When MnP-type palladium monogermanide (space group Pnma) is calculated with DFT-PBEsol, the B$_0$ is 145 GPa.
We ran PET-OMat-S (machine-learned potential) on ReCr$_8$ (space group I4/mmm) and found that its c$_{44}$ is 106.9 GPa, its Poisson's ratio (Voigt–Reuss–Hill average) is 0.265, its longitudinal acoustic velocity (polycrystalline average) is 6.452 km/s, its aggregate shear-wave velocity V$_S$ is 3.647 km/s and its Debye temperature from elastic wave velocities is 527.0 K.
When TaTi$_2$Se$_6$ (space group C2/m) (biaxially strained by -3.6% in the (001) plane) is calculated with optB86b-vdW, the calculated bandgap is 0.00 eV.
We ran DFT-PBEsol on Na$_2$Ba$_2$UO$_2$S$_4$ (space group P$\bar{1}$) (+3.6% [001] uniaxial strain, lateral dimensions fixed) and found that its calculated bandgap is 1.28 eV.